{"compound": "AlN", "system": "nitrogen vacancy next to a scandium substitutional on aluminum, charge 0, spin 1/2, about Cs symmetry, nucleus: Sc with 4 N at 2.08 to 2.88 Å, part of the defect and with the most spin", "method": "HSE06", "remark": "transition-metal guests' couplings missed their lab check; the orbital term is left out, and may be large", "isotropic ⁴⁵Sc hyperfine coupling constant A_iso [MHz]": 12.5, "⁴⁵Sc dipolar hyperfine coupling constant T (A∥ = a_iso + 2T) [MHz]": 28.2}
{"compound": "MgO", "system": "scandium substitutional on magnesium, charge 0, spin 1/2, about D4h symmetry, nucleus: Sc with 6 O at 2.14 to 2.21 Å, part of the defect and with the most spin", "method": "HSE06", "remark": "transition-metal guests' couplings missed their lab check; the orbital term is left out, and may be large", "isotropic ⁴⁵Sc hyperfine coupling constant A_iso [MHz]": -132, "⁴⁵Sc dipolar hyperfine coupling constant T (A∥ = a_iso + 2T) [MHz]": -41.4}
{"compound": "ferroelectric orthorhombic HfO₂", "system": "scandium substitutional on hafnium next to a fluorine substitutional on oxygen, charge -1, spin 1/2, on the O site with 3 Hf at a mean 2.10 Å, about C1 symmetry, nucleus: Sc with 6 O at 2.11 to 2.36 Å and 1 F at 2.14 Å, part of the defect, 3.89 Å from the atom with the most spin", "method": "HSE06", "remark": "transition-metal guests' couplings missed their lab check; this charge is never the stable one; the electron may be partly the host's own", "isotropic ⁴⁵Sc hyperfine coupling constant A_iso [MHz]": -2.40, "⁴⁵Sc dipolar hyperfine coupling constant T (A∥ = a_iso + 2T) [MHz]": -0.62}
{"compound": "4H-SiC", "space_group": "P63mc", "system": "Mg on Si's site next to Sc on Si's site, 4H polytype, charge +1, spin 2, on the hexagonal site of Si and the quasi-cubic site of Si, about Cs symmetry, nucleus: Sc with 5 C at 2.09 to 2.87 Å, part of the defect, 2.16 Å from the atom with the most spin", "method": "r2SCAN on HSE06 geometries", "remark": "transition-metal guests' couplings missed their lab check; the ground state is unsure", "isotropic ⁴⁵Sc hyperfine coupling constant A_iso [MHz]": 27.0, "⁴⁵Sc dipolar hyperfine coupling constant T (A∥ = a_iso + 2T) [MHz]": 7.55}
{"compound": "ordered Hf₀.₅Zr₀.₅O₂", "space_group": "Pc, No. 7", "system": "yttrium substitutional on zirconium next to a scandium substitutional on hafnium, polar orthorhombic phase, Hf and Zr in alternate (001) planes, charge -1, spin 1/2, about C1 symmetry, nucleus: Sc with 7 O at 2.11 to 2.33 Å, part of the defect, 2.12 Å from the atom with the most spin", "method": "HSE06", "remark": "transition-metal guests' couplings missed their lab check; this charge is never the stable one", "isotropic ⁴⁵Sc hyperfine coupling constant A_iso [MHz]": -15.3, "⁴⁵Sc dipolar hyperfine coupling constant T (A∥ = a_iso + 2T) [MHz]": 0.24}
{"compound": "corundum (Al₂O₃)", "system": "scandium substitutional on aluminum, charge -1, spin 1/2, about C1 symmetry, nucleus: Sc with 6 O at 2.04 to 2.19 Å, part of the defect and with the most spin", "method": "r2SCAN on HSE06 geometries", "remark": "transition-metal guests' couplings missed their lab check; the orbital term is left out, and may be large", "isotropic ⁴⁵Sc hyperfine coupling constant A_iso [MHz]": 11.9, "⁴⁵Sc dipolar hyperfine coupling constant T (A∥ = a_iso + 2T) [MHz]": 34.1}